Simulation summary

optB88-vdW run on C10H10AuN2S8 in P-1, No. 2 finished: calculated bandgap energy = 0.18 eV
DFT (PBEsol) run on Ni8Mg in I4/mmm, No. 139, on the lattice of Ni8Al finished: calculated bandgap energy = 0.00 eV
r2SCAN+SOC run on Zr2CuAsP in P3m1, at 5 GPa finished: density of states within about 0.2 eV of the Fermi energy = 0.474 states/eV per atom
DFT (LDA) run on Y2FeC in Immm, No. 71, spins ferromagnetic finished: density of states within about 0.4 eV of the Fermi energy = 0.922 states/eV per atom, near-E_F spin polarization = -1.28 %, highest spin magnetic moment among all atomic sites = 0.490 μ_B